Calculated properties

r2SCAN predicts that an O atom (bonded to 1 In, 1 Ga and 1 Zn; 2.78 Å from the defect) at interstitial H (charge -1; as H on metal; nearest metals In at 1.8 Å, Ga at 2.8 Å, In at 3.1 Å, In at 3.1 Å and Zn at 3.2 Å) in low-density amorphous InGaZnO₄ (4.75 g/cm³) (remark: such values missed their lab check; a learned potential made the glass; usually not the lowest form at this charge) has a ¹⁷O C_Q of 5.21 MHz and a quadrupolar asymmetry of 0.32.